At the optB86b-vdW level, an isolated sheet of MoTe2 (molybdenum ditelluride) (bilayer, parallel stacking, Te over Te) shows an electron affinity (EA) of 3.96 eV.
At the PET-MAD-S 1.6 (machine-learned potential) level, PtK2S2 (Immm) shows an enthalpy of formation of -1.15 eV atom⁻¹.
At the r²SCAN level, monoclinic YHO2 shows a volume per atom of 11.0 Å³ per atom.
According to GGA-PBE, PdRh (Pmmm) (3 + 3 superlattice) has a Rh–neighbour distance averaged over the 12 closest atoms of 2.729 Å.
According to DFT-LDA, Ti4CN (I-4m2) has a volume per atom of 12.4 Å³ per atom.
According to PBE+D3(BJ), an isolated sheet of InSe (indium monoselenide) (bilayer, 180° twist, Se on top of Se) has a lattice parameter a of 4.023 Å, an average nearest-neighbour interatomic distance of 2.661 Å, a thickness d from the bottommost to the topmost atom of 14.48 Å and an interlayer separation d (center to center) of 9.089 Å.
According to r²SCAN, WMoS2Se2 (P-6m2) ((1,1) superlattice) has an effective mass of electrons of 0.63 m_e.
At the LDA (VWN) level, an isolated sheet of ZrS2 (zirconium disulfide) (bilayer, 180° twist, S on top of S) shows a calculated minimum direct band gap of 1.517 eV.
At the GGA-PBE level, Ni2PtFe (P2/m) shows a lattice parameter a of 4.456 Å, a b of 2.658 Å, a lattice parameter c of 4.496 Å, a density of 12.16 g cm⁻³, an average nearest-neighbour interatomic distance of 2.591 Å and a cell angle beta (conventional cell) of 109.3 deg.
According to DFT-LDA, Cd2SeSO8 (Amm2) ((1,1) superlattice) has a calculated bandgap energy of 1.88 eV.
According to PET-MAD-S 1.6 (machine-learned potential), Al2GaInAs3Sb (P21) ((2,2) superlattice) has a volume per atom of 25.7 Å³ per atom.
According to rev-vdW-DF2, a sheet of GeSb2S4 (two layers, turned 180°, S over Ge) (remark: doubtful) has a workfunction of 6.19 eV.
At the GGA-PBE level, cubic perovskite lanthanum aluminate (remark: doubtful: it includes the strain energy of another functional's geometry) shows an enthalpy of formation of -3.26 eV atom⁻¹. When LaAlO3 (perovskite, R-3c) is measured, the formation enthalpy is -1801.6 kJ/mol (298 K).
At the HSE level, a sheet of Sb2Se2Te (two layers, turned 180°, Se over Se) shows an electron affinity (EA) of 4.59 eV.
According to DFT-LDA, diamond cubic silicon (Fd-3m) has a calculated bandgap energy of 0.45 eV. Measurements on it find a band gap of 1.1 eV (bulk).
According to r²SCAN, ordered RhSi0.5Ge0.5 (Pmc21) ((1,1) superlattice) has a density of 8.874 g cm⁻³, an average nearest-neighbour interatomic distance of 2.427 Å, a lattice parameter a of 3.169 Å, a b of 6.448 Å, a lattice parameter c of 5.613 Å and a Ge–neighbour distance averaged over the 8 closest atoms of 2.557 Å.
At the MACE-MPA-0 (machine-learned potential) level, A-type yttrium oxide shows an enthalpy of formation of -3.64 eV atom⁻¹. Experimentally, Y2O3 (Ia-3) has a formation enthalpy of -440 kcal/mol (298 K).
At the GGA-PBE level, Zn2MgCdS4 (P-42m) shows a volume per atom of 22.3 Å³ per atom.
At the GGA-PBE level, LaYLuAlO6 (R3) (1 + 1 superlattice) (remark: doubtful: it includes the strain energy of another functional's geometry) shows an enthalpy of formation of -3.21 eV atom⁻¹.
At the GGA-PBE level, CdZnSeS (Pmm2) (3 + 3 superlattice) shows a harmonic mean of the directional hole effective masses of 0.261 m_e.
According to revPBE, Co2WMoTa4 (P4/mmm) ((1,1) superlattice) has a calculated bandgap energy of 0.00 eV.
At the GGA-PBE level, Zn4TeSeS2 (P-4m2) ((3,3) superlattice) shows an enthalpy of formation of -0.65 eV atom⁻¹.
According to PET-MAD-S 1.6 (machine-learned potential), V2NbCN2 (Amm2) has a θ_D from the mean sound velocity of 706.6 K.
At the DFT-LDA level, an isolated sheet of InS (indium monosulfide) (untwisted bilayer, S facing a hollow of the other layer) shows an electron affinity (EA) of 5.13 eV.
At the MS2 level, L10 PtPd ((1,1) superlattice) (remark: doubtful) shows a density of states N(E) averaged over approximately E_F ± 0.4 eV of 1.413 states/eV per atom.
According to DFT-LDA, NiAgCu2Al2 (P4mm) (1 + 1 superlattice) (remark: doubtful: it includes the strain energy of another functional's geometry) has an enthalpy of formation of -0.23 eV atom⁻¹.
According to GGA-PBE, AgIr (P4/nmm) (2 + 2 superlattice) has a B_0 of 165 GPa.
According to PBE+D3(BJ), a sheet of BiSbSeTe2 (two layers, turned 180°, Te over Se) has a lattice parameter a of 4.218 Å, an average nearest-neighbour interatomic distance of 2.975 Å, a thickness d from the bottommost to the topmost atom of 18.35 Å and an interlayer separation d (center to center) of 10.99 Å.
At the DFT-LDA level, a sheet of PtO2 shows an enthalpy of formation of -0.74 eV atom⁻¹.
At the GGA-PBEsol level, Nb2CN (P-6m2) (1 + 1 superlattice) shows a density of states N(E) averaged over approximately E_F ± 0.4 eV of 0.497 states/eV per atom.
According to PBE+D3(BJ), MoNbSe2S2 (P3m1) ((4,4) superlattice) has a density of states N(E) averaged over approximately E_F ± 0.4 eV of 0.400 states/eV per atom.
At the GGA-PBE level, Sc4GaYN6 (P2/m) ((1,1) superlattice) shows an effective mass of electrons of 0.23 m_e.